Simulation summary

boron carbide (B13C2), Ga_B center (next to 5 B and 1 C), substituted fraction x = 1/52 | optB86b-vdW (remark: doubtful: it includes the strain energy of another functional's geometry) | ΔE_sub 2.43 eV
rhombohedral gallium(II) sulfide [R-3m], I_S center, substituted fraction x = 1/14 | rVV10 | ΔE_sub 1.89 eV